Calculated properties

r²SCAN gives an Ag–Zn defect pair (Ag_{Zn}–Zn_{i}) in zinc(II) oxide (q = +1) (remark: such values missed their lab check, which had only other elements) an initial-state Zn 2p BE shift vs. pristine bulk (one atom, 1.2 Å from defect center) of 1.43 eV, an initial-state chemical shift of the Zn 2p binding energy with respect to the defect-free host, averaged over 2 atoms located 3.1 Å from the center of the defect of 0.77 eV, an initial-state chemical shift of the Zn 2p binding energy with respect to the defect-free host, averaged over 2 atoms located 3.3 Å from the center of the defect of 0.77 eV, an initial-state chemical shift of the Zn 2p binding energy with respect to the defect-free host, averaged over 2 atoms located 3.5 Å from the center of the defect of 0.64 eV and an initial-state Zn 2p BE shift vs. pristine bulk (one atom, 3.7 Å from defect center) of 0.83 eV.